Formula	System	Theory	Remark	Result
the second intermediate in the aqueous cleavage of the Si-O bond of SiF3-OAl(OH)2(H2O) (a cluster model of a silicate of Al) by acid hydrolysis with H3O⁺	3 further explicit waters, etchant at 1 mol/L, associative path; at this point: adduct	B3LYP-D4/C-PCM	-	Si-O bond distance (bond to the leaving group) 1.791 angstrom
the fourth transition state in the aqueous cleavage of the Si-O bond of Si(NH2)2(OH)-OSiH3 (a cluster model of silicon oxynitride) by H3PO4 with H3O⁺	3 further explicit waters, etchant at 1 mol/L, its parts already together, associative path; at this point: H transfer	B3LYP-D4/C-PCM	-	Si-O bond distance (bond to the leaving group) 1.626 angstrom; magnitude of the imaginary wavenumber 574 1/cm
intermediate formed during Si–O scission of Si(OH)F<sub>2</sub>-OSiH<sub>3</sub> (SiO<sub>2</sub> model cluster) by OH⁻ in water	2 further explicit waters, etchant at 1 mol/L, associative path; at this point: adduct	B3LYP-D4/C-PCM	-	Si-O bond distance (bond to the leaving group) 1.669 angstrom
first intermediate in the aqueous cleavage of the Si-O bond of Si(OH)2-O in the ring Si(OH)2O(SiH2O)4 (a cluster model of SiO2) by two HF	3 further explicit waters, etchant at 1 mol/L, its parts already together, associative path; at this point: adduct	B3LYP-D4/C-PCM	-	Si-O bond distance (bond to the leaving group) 1.773 angstrom; silicon–fluorine distance in the new bond 1.735 angstrom; angle between the newly bound group and the leaving group at the reaction center 178 °
first transition state in the aqueous cleavage of the Si-O bond of Si(CH2CH2CF3)(OH)2-OSiH3 (a cluster model of a low-k film or a silane's monolayer) by HF2⁻	3 further explicit waters, etchant at 1 mol/L, associative path; at this point: Si-F forms	B3LYP-D4/C-PCM	-	Si-O bond distance (bond to the leaving group) 1.708 angstrom; magnitude of the imaginary wavenumber 102 1/cm; silicon–fluorine separation along the forming bond 2.114 angstrom; angle between the forming bond and the leaving-group bond 175 °
TS2 for aqueous Si–O hydrolysis of Si(OSiH<sub>3</sub>)F<sub>2</sub>-OSiH<sub>3</sub> (SiO<sub>2</sub> cluster model) by H2O	2 further explicit waters, in pure water, associative path; at this point: H transfer	B3LYP-D4/C-PCM	-	Si-O bond distance (bond to the leaving group) 1.693 angstrom; magnitude of the imaginary wavenumber 47 1/cm
first transition state in the aqueous cleavage of the Si-O bond of Si(CH3)(OH)2-OSiH3 (a cluster model of a low-k organosilicate) by F⁻	6 further explicit waters, etchant at 1 mol/L, associative path; at this point: Si-F forms	B3LYP-D4/C-PCM	-	Si-O bond distance (bond to the leaving group) 1.705 angstrom; magnitude of the imaginary wavenumber 122 1/cm; silicon–fluorine separation along the forming bond 2.155 angstrom; angle between the forming bond and the leaving-group bond 172 °
intermediate formed during F⁻-induced Si–O scission of the SiO<sub>2</sub> model cluster Si(OH)<sub>2</sub>F-OSi(OH)<sub>3</sub> in water	1 further explicit water, etchant at 1 mol/L, associative path; at this point: adduct	B3LYP-D4/C-PCM	-	Si-O bond distance (bond to the leaving group) 1.672 angstrom
first intermediate in the aqueous cleavage of the Si-O bond of Si(OH)2-O in the ring Si(OH)2O(SiH2O)4 (a cluster model of SiO2) by HF2⁻ with NH4⁺	3 further explicit waters, etchant at 1 mol/L, its parts already together, associative path; at this point: adduct	B3LYP-D4/C-PCM	-	Si-O bond distance (bond to the leaving group) 1.789 angstrom; silicon–fluorine distance in the new bond 1.709 angstrom; angle between the newly bound group and the leaving group at the reaction center 177 °
first intermediate in the aqueous cleavage of the Si-O bond of Si(OH)3-OHf(OH)3 (a cluster model of a silicate of Hf) by F⁻	3 further explicit waters, etchant at 1 mol/L, associative path; at this point: adduct	B3LYP-D4/C-PCM	-	Si-O bond distance (bond to the leaving group) 1.639 angstrom; silicon–fluorine distance in the new bond 1.803 angstrom; angle between the newly bound group and the leaving group at the reaction center 92 °
second intermediate in the aqueous cleavage of the Si-O bond of Si(OH)2-O in the ring Si(OH)2O(SiH2O)2 (a cluster model of strained SiO2) by H3PO4 with H3O⁺	3 further explicit waters, etchant at 1 mol/L, its parts already together, associative path; at this point: adduct	B3LYP-D4/C-PCM	-	Si-O bond distance (bond to the leaving group) 1.727 angstrom
intermediate in the aqueous cleavage of the Si-O bond of Si(CH2OH)(OH)2-OSiH3 (a cluster model of a low-k film or a silane's monolayer) by water (helped by H3PO4)	3 further explicit waters, etchant at 1 mol/L, associative path; at this point: adduct	B3LYP-D4/C-PCM	-	Si-O bond distance (bond to the leaving group) 1.800 angstrom
fourth TS on the aqueous pathway for HF-induced Si–O bond cleavage in the Si(OH)F<sub>2</sub>–OSiH<sub>3</sub> cluster representing SiO<sub>2</sub>	1 further explicit water, etchant at 1 mol/L, associative path; at this point: Si-O breaks	B3LYP-D4/C-PCM	a structure keeps a stray imaginary mode	Si-O bond distance (bond to the leaving group) 2.485 angstrom; magnitude of the imaginary wavenumber 57 1/cm